WMoS4 (space group Pc) / PET-MAD-S 1.6+D3(BJ) (machine-learned potential) / E_f -1.04 eV/atom
Ba2Sr3Au2O8 (space group Fmm2) / M06 / computed energy band gap 3.67 eV
Nb₁₁Ta, (001) surface slab, thickness ≈ 15 Å, Cr substituted for the outermost Nb / PBEsol / mean nearest-neighbour (NN) spacing 2.720 Å / thickness d from the bottommost to the topmost atom 12.33 Å / substituent–host NN distance in the slab 2.596 Å
Pt5PbSi (space group P4/mmm) / r2SCAN / DOS within ~0.4 eV of E_F 0.207 states/eV per atom